Calculated properties

Compound & Symmetry & Theory & Remark & Excess enthalpy over a mechanical mixture of P4mm TiRu₂NiAl₂ and P4mm TiRu₂NiSi₂ [meV atom⁻¹] \\
\hline
tetragonal Ti₂Ru₄Ni₂AlSi₃ & I4mm, #107 & PBEsol & doubtful: the cell and its end members may not have kept one structure & -23.83 \\